DLPNO-CCSD(T)/CBS//B3LYP-D4 plus ωB97M-V/SMD solvation gives the aqueous-phase water attack that breaks the Si-O bond of the Si oxynitride model cluster Si(NH₂)₂(OH)-OSiH₃ (3 further explicit waters, in pure water, associative path) (remark: this method missed its lab check) a ΔG(separated reactants → adduct IM3) at 25 °C of -21.5 kJ mol⁻¹, a ΔG_TS4 relative to the sum of the isolated reactants (Si-O scission, T = 25 °C) of 41.8 kJ mol⁻¹ and a G(product complex) − G(separated reactants) at 25 °C of -14.0 kJ mol⁻¹.